Computed values

Calculations on carbon at the nitrogen position paired with beryllium at the boron position in boron nitride [F-43m] (charge -1, spin 1/2, about C3v symmetry, nucleus: B with 4 N at 1.55 to 1.57 Å, 3.83 Å from the atom with the most spin, mean of 3 alike) with PBEsol on HSE06 geometries yield an isotropic ¹¹B hyperfine coupling a of 3.16 MHz, an axial ¹¹B hyperfine coupling b (A∥ = a + 2b) of 1.03 MHz, a quadrupole coupling eQVzz/h of ¹¹B of -0.18 MHz and a net spin on the atom (in its Voronoi cell) of 0.006 electrons.
Calculations on the ligand transfer F* + AlF(CH3)2 → CH3* + AlF2(CH3), which hands CH3 to a top Li atom (originally bonded to 5 F) on LiF(100) (1.18 nm² cell) with RPBE//r²SCAN+rVV10 (remark: not checked against measurements) yield an adsorption energy before reaction (negative if bound) of -0.60 eV and a reaction energy (from the separated reactants to the separated products) of 1.69 eV.